[LAK on r2SCAN geometries] amorphous form of In2O3, O atom (bonded to 3 In; 2.69 Å from the defect) at interstitial H (charge -1; as H on metal; nearest metals In at 1.9 Å, In at 2.0 Å, In at 2.9 Å, In at 3.3 Å and In at 3.4 Å) (remark: such values missed their lab check; a learned potential made the glass; the structure isn't a minimum in HSE06; usually not the lowest form at this charge): ¹⁷O C_Q = 4.95 MHz
[RPBE] palladium at the (11-22)[1-100] symmetric tilt grain boundary in hcp ruthenium, one segregated atom for every 0.95 nm² of boundary (remark: only its sign in r2SCAN was checked against measurements): change in ideal work of separation per segregant atom, Rice-Wang thermodynamic model, segregant at its most favourable site on either fracture surface (negative if embrittling) = -1.00 eV
[HSE06-D3(BJ)//r2SCAN+rVV10] (10-14)-oriented MgCl2 surface, ligand transfer Cl* + Sn(acac)2 → acac* + SnCl(acac), which hands acac to a top Mg atom (originally bonded to 5 Cl), 1.56 nm² supercell (remark: r2SCAN+rVV10 missed its lab check on barriers; a lower path may exist; a more strongly bound state lies off this path): largest cumulative energy rise from any state to a later one on the reaction and desorption pathway = 1.13 eV
[r2SCAN] amorphous In-Ga oxide (In:Ga = 1:5), Ga atom (bonded to 4 O; to 5 O without the defect; 3.40 Å from the defect) at an O vacancy (charge +2; the missing O was bonded to 1 In and 2 Ga; nearest metals In at 1.9 Å, Ga at 2.0 Å, Ga at 2.6 Å, Ga at 2.7 Å and In at 3.3 Å) (remark: such values missed their lab check; a learned potential made the glass; includes a lasting rearrangement of the glass): ⁷¹Ga quadrupole coupling C_Q (eQV_zz/h) = -19.2 MHz, EFG asymmetry parameter η = 0.67
[r2SCAN+rVV10] amorphous Y2Si2O7, one H2 molecule, at one cell's bottleneck, in a ring of 3 Y, 1 Si and 4 O atoms, centred 1.6 Å from the nearest atom of the undisturbed glass, closest contact H to O 1.75 Å, at the transition state (remark: a learned potential made the glass; a lower path may be missing): highest harmonic frequency of the guest (host atoms fixed) = 4210 cm⁻¹, 2nd highest harmonic frequency of the guest (host atoms fixed) = 940 cm⁻¹, 3rd highest guest harmonic frequency in the frozen-host approximation = 890 cm⁻¹, 4th highest guest harmonic frequency in the frozen-host approximation = 650 cm⁻¹, 5th highest guest harmonic frequency in the frozen-host approximation = 350 cm⁻¹
[optB88-vdW on rev-vdW-DF2 geometries] pristine TiN(100), ordered monolayer of the phosphonic acid C7H9O3P (R-PO(OH)2 → RPO3H* + ½ H2, R = benzyl), molecular coverage 4.48 nm⁻², 2 per periodic cell (remark: not checked against measurements; noisy by about 0.05 eV): work function of the bare surface = 3.18 eV
[RPBE on r2SCAN geometries] reconstructed clean β-Si3N4(0001), one impact of a neutral 25 eV O atom, θ = 0°, aim point 0.1 Å from the topmost Si, impact parameter 0.10 Å to an Si 0.6 Å below the top and 1.66 Å to an N at the top, T = 0 K (remark: not checked against measurements; one trajectory, not a mean): net energy change of the relaxed slab plus any departed species at rest, relative to the pristine slab and the free projectile = 3.25 eV
[HSE06] Si3N4/Si(111) interface, N atom (bonded to 1 H at 1.02 Å and 2 Si at 1.67 to 1.83 Å; 2.8 Å from the defect's centre; 1.1 Å into the amorphous Si3N4 from the interface) at an N vacancy (charge +1; 2.2 Å into the amorphous Si3N4 from the interface) in a stack (remark: one small model of the interface): ground-state intrinsic atomic orbital (IAO) charge on the nitrogen atom = -0.96 e
[PBEsol on rescaled r2SCAN geometries] cubic PtAl [P213], isolated 0.73 nm thick (100) slab, thickness 6 atomic layers, each face terminated by Al and Pt and cut 0.92 Å above the subsurface Al/Pt layer, ordered Cl adatoms on the top face only, areal density 4.2 nm⁻²: DOS at E_F per conductor atom = 0.256 states/(eV atom)
[PBEsol ΔSCF on r2SCAN+rVV10 geometries] bare MgO(100), surface Mg atom (bonded to 3 O, and to C of the adsorbate; 0.5 Å above the adsorbate-free surface's top heavy atom) beside the adsorbed product of the step AlMe3 → AlMe2* + Me*, coverage 0.71 per nm² (remark: its lab check passed, but had no case like this; the product may have lower forms): ΔBE(Mg 2p3/2) vs. the substrate peak = -0.10 eV
[HSE06] cubic Sc2O3 [Ia-3], Mg on Sc's site next to a vacancy of O, in its lowest form at each charge (remark: the supercell may bias an open shell's anisotropy; not checked against measurements): ΔE^f (q = 0, hydrostatic, ΔV/V_0 = -1.5%) = -28 meV, ΔE^f (q = 0, hydrostatic, ΔV/V_0 = +1.5%) = 18 meV, change in defect formation energy at -2% biaxial strain in the (001) plane, most favorable orientation, charge state 0 = -84 meV, change in defect formation energy at +2% biaxial strain in the (001) plane, most favorable orientation, charge state 0 = -9 meV, formation enthalpy change of the defect in charge state 0 with uniaxial loading along [110] to -1% strain, preferred orientation = -25 meV, formation enthalpy change of the defect in charge state 0 with uniaxial loading along [110] to +1% strain, preferred orientation = -12 meV
[rev-vdW-DF2] reaction AlH(CH3)2* → AlH(CH3)* + CH3* on Al/Sc-terminated Al3Sc(111) precovered with 2.5 Me-amd per nm², 2.03 nm² cell, Me-amd: N,N'-dimethylacetamidinate (remark: the barrier may be too high, as the path starts above the reactants' lowest state; the surface itself rearranges; the layer rearranges into a higher form than its reference, and a lower one may exist): Al-C bond length in the transition state (breaking bond) = 2.52 angstrom, absolute value of the transition-state imaginary frequency, frozen slab = 138 cm⁻¹, net QTAIM charge on the adsorbate in the transition state = -1.06 e, zero-point vibrational energy correction to the forward reaction barrier = 0.02 eV
[G0W0@ωB97X-D3(BJ)//ωB97X-D3(BJ)] gaseous V(SiH3)Cl3, name: trichloro(silyl)vanadium (remark: not checked against measurements): ionization energy of occupied level 13, counted from the highest, degenerate levels grouped = 13.3 eV, ionization energy of occupied level 14, counted from the highest, degenerate levels grouped = 13.4 eV, ionization energy of occupied level 15, counted from the highest, degenerate levels grouped = 14.1 eV, ionization energy of occupied level 16, counted from the highest, degenerate levels grouped = 14.1 eV, ionization energy of occupied level 17, counted from the highest, degenerate levels grouped = 18.2 eV, ionization energy of occupied level 18, counted from the highest, degenerate levels grouped = 24.8 eV
[PBEsol ΔSCF on r2SCAN+rVV10 geometries] fluorinated (-111) face of monoclinic-phase HfO2 carrying 18.3 fluorine atoms per square nanometer, F atom (in F3S, which has no bond to the surface; bonded to S; one of 3 alike) of reacted SF4 (split into F3S (with no bond to the surface) and F (on Hf)), at a coverage of 0.76/nm² (remark: its lab check passed, but had no case like this; the surface is metastable, as it has a lower form; other products may be lower): F 1s core ionization energy (relative to the vacuum level of the surface with no adsorbate, calibrated using one experimental peak) = 695.69 eV
[r2SCAN+rVV10] pristine AlN(10-10), reaction AsH3(g) → AsH2* + H* (dissociative adsorption; AsH2 goes to the Al atom and H to the N atom) at two bonded surface atoms (bare Al and bare N), cell area 1.23 nm²: ZPVE correction to ΔE‡ referenced to the adsorbed reactants = -0.10 eV, ZPE(TS) − ZPE(separated reactants) = -0.03 eV, vibrational zero-point contribution to the adsorption energy ΔE_ads in the pre-reaction complex = 0.07 eV, ZPE correction to the reaction energy, separated reactants to product = 0.12 eV
[r2SCAN-D4/SMD//B3LYP-D4] the aqueous cleavage of the Ge-Ge bond of Ge(GeH3)3-GeH3 (a cluster model of germanium) by NH2O⁻, 3 further explicit waters, etchant at 1 mol/L, direct path with no adduct (remark: this method missed its lab check; no saddle was found, so a constrained structure stands in for it): G_rel of the first TS (Ge-O forming, Ge-Ge breaking) at 25 °C, referenced to the free reactants = 101.8 kJ mol⁻¹
[rev-vdW-DF2] atomic Al adsorbed on Al/Co-terminated CoAl(110) precovered with 5.5 P per nm², supercell area of 0.91 nm² (remark: this method missed its lab check on clean surfaces): E_form relative to bulk Al = -0.58 eV, E_ads − E_ads(clean surface), positive if weaker = -0.01 eV
[B2GP-PLYP-D3(BJ)//ωB97X-D3(BJ)] gas-phase dissociative ionization e⁻ + As(NH2)(NHtBu)2 → As(NHtBu)2 + NH2⁺ + 2 e⁻ (remark: not checked against measurements): thermodynamic threshold energy at 0 K = 13.99 eV
[rev-vdW-DF2//r2SCAN+rVV10] (110)-oriented CuCl surface, reaction Cu* + Cl* + Hhfac(g) → Cu vacancy + Cu(hfac)(g) + HCl(g) at a top Cu atom (originally bonded to 3 Cl), 1.60 nm² supercell (remark: r2SCAN+rVV10 missed its lab check on which materials etch; the whole slab distorted, so it may not be the real surface): overall reaction energy, normalised to the number of atoms removed = 2.53 eV
[r2SCAN+rVV10] bare m-ZrO2(001) with adsorbed WF6, coverage 0.93 per nm², reacted: split into WOF4 (with O from the surface, on O and Zr) and 2 × F (on Zr), 2 W-F bonds opened (remark: not checked against measurements; the surface is metastable, as it has a lower form; other products may be lower): adsorption energy with surface reaction, referenced to the gas-phase molecule (exothermic negative) = -5.39 eV
[PBEsol on HSE06 geometries] amorphous SiO2 with an orthorhombic Hf0.5Zr0.5O2(100) overlayer, O vacancy with 2 Al in place of Hf and Zr beside it (charge +2; 1.2 Å into the orthorhombic Hf0.5Zr0.5O2 from the interface; nearest its centre are O at 1.2 Å, Al at 1.7 Å and Al at 1.9 Å) in a stack (remark: atoms' shifts narrowly missed their lab check; one small model of the interface; the alloy is an ordered stand-in): change in initial-state O 1s binding energy caused by the defect at one atom 3.1 Å from its centre = 0.24 eV, change in initial-state Hf 4f binding energy caused by the defect at one atom 3.1 Å from its centre = 0.57 eV, defect-induced ΔE_B(O 1s) (initial state, one atom 3.2 Å from the defect center, lower of 2 distinct values there) = -0.14 eV, defect-induced chemical shift of the oxygen 1s binding energy (initial state, one atom, higher-valued of 2 environments at 3.2 Å from the defect centre) = 0.48 eV, change in initial-state O 1s binding energy caused by the defect at one atom 3.4 Å from its centre = 0.40 eV, change in initial-state O 1s binding energy caused by the defect at one atom 3.5 Å from its centre = 0.16 eV
[LAK on r2SCAN geometries] amorphous indium-gallium oxide (1:2 In:Ga), O atom (bonded to 1 In and 3 Ga; 2.56 Å from the defect) at interstitial H (charge -1; as H on metal; nearest metals Ga at 1.7 Å, In at 1.9 Å, Ga at 3.0 Å, Ga at 3.3 Å and In at 3.3 Å) (remark: such values missed their lab check; a learned potential made the glass; usually not the lowest form at this charge): ¹⁷O C_Q = 1.22 MHz
[harmonic transition-state theory on RPBE//rev-vdW-DF2] surface reaction cyclo[CH2CH2CH2CHCH](ads) → cyclo[CH2CH2CHCHCH](ads) + H(ads) on Pt(111): decadic logarithm of the forward rate coefficient in s⁻¹ at 200 °C = 4.9, decadic logarithm of the forward rate coefficient in s⁻¹ at 300 °C = 6.4, decadic logarithm of the forward rate coefficient in s⁻¹ at 400 °C = 7.5, log₁₀(k_−1/s⁻¹), reverse step, per site with θ = 1 for each reacting adsorbate, T = 300 °C = 5.5, log10 of the reactive sticking coefficient at 300 °C = -8.7
[HSE06 ΔSCF on r2SCAN geometries] zinc-blende InP [F-43m], Cd on In's site next to Si on In's site, charge 0, atom: P with 1 Si at 2.26 Å, 2 In at 2.60 Å and 1 Cd at 2.61 Å, 2.3 Å from the defect (remark: such values missed their lab check, which had only other elements; one k-point can split like atoms by about 0.3 eV): P 2p core-level binding energy shift from the defect-free crystal = 0.19 eV
[rev-vdW-DF2] the reaction AlH2(N(CH3)2)* → AlH2* + N(CH3)2* on Al/Ru-terminated RuAl(110) (remark: this method missed its lab check): forward activation barrier from the adsorbed reactant = 1.05 eV, apparent activation energy relative to the gas-phase reactant = -2.77 eV
[B3LYP-D4/C-PCM] breaking of the Cd-Se bond in a cluster model of CdSe, Cd(OH)(H2O)2-SeH, on reaction with HF in the aqueous phase, 3 added explicit waters, c(etchant) = 1 mol/L, via initial addition of the new group to the metal (remark: this method missed its lab check; the metal has fewer neighbors than in many solids, so may react far more easily than its film; the metal may hold too few waters; ωB97M-V's barriers on metals are below measured ones): rise in G at 25 °C evaluated between the same two points as the ωB97M-V barrier = 67.9 kJ mol⁻¹
[DD-PBE0 on HSE06 geometries] diamond cubic Si [Fd-3m], antimony-gold pair (Sb_Si–Au_Si), charge 0, spin 1, about C3v symmetry, nucleus: Si with 4 Si at 2.36 Å, 7.69 Å from the atom with the most spin, mean of 6 alike (remark: the ground state is unsure): Voronoi atomic spin population ρ = 0.015 electrons
[r2SCAN] Mg/Si co-doped zinc-blende Al0.67Sc0.33N (2.08% Mg and 2.08% Si, as fractions of cation sites), stress-free, Al30Sc16SiMgN48 SQS supercell, one configuration (remark: not checked against measurements): ΔE vs. wurtzite (B4) = 102.0 meV per formula unit
[HSE06] α-Ge, tin–vacancy pair (Va_Ge–Sn_Ge), charge-state-specific ground-state geometry: relaxation volume for q = -2, E_F at the VBM = -14.7 Å3, defect relaxation volume in charge state -2 at E_F = E_CBM = -30.9 Å3, slope of defect formation energy vs. (001) biaxial tensile strain, charge state -2, Fermi level at VBM = 86 meV/%, minimum ∂E_form/∂ε over orientations, uniaxial tension along [110] with lateral relaxation, charge state -2, Fermi level at E_v = -32 meV/%, maximum strain derivative of the defect formation energy over orientations, uniaxial tension along [110], charge state -2, Fermi level at the VBM = 116 meV/%
[PBEsol at r2SCAN's lattice] corundum (Al2O3), silicon-calcium pair (Si_Al–Ca_Al), C1 geometry, q = -2: mean Si–O distance (defect Si to 2 O neighbours) = 1.698 angstrom
[r2SCAN] amorphous gallium-zinc oxide (1:5 Ga:Zn), Zn atom (with a share of the trapped electrons; neighbours O at 1.96, 1.99 and 2.08 Å; nearest metal Zn at 2.48 Å; 1.87 Å from the defect) at an O vacancy (charge 0; the missing O was bonded to 4 Zn; nearest metals Zn at 1.5 Å, Zn at 1.5 Å, Zn at 1.9 Å, Zn at 2.4 Å and Zn at 3.4 Å) (remark: such values missed their lab check; a learned potential made the glass): ⁶⁷Zn C_Q = 18.0 MHz, EFG asymmetry parameter η = 0.30
[rev-vdW-DF2] solid In(C5H10NOS)3 (C5H10NOS has SMILES CCN(CC)C(=O)[S-]), crystal of discrete molecules packed in P-1, 2 f.u. in the primitive cell (remark: this method missed its lab check on differences between like compounds; melting and decomposition are ignored; this method overstates metal-organics' vapor pressures, on average over tenfold; a very soft mode may overstate the entropy and pressure; this functional's sublimation energies depend on the pseudopotentials): log10 of the vapor pressure in Pa at 175 °C = -0.4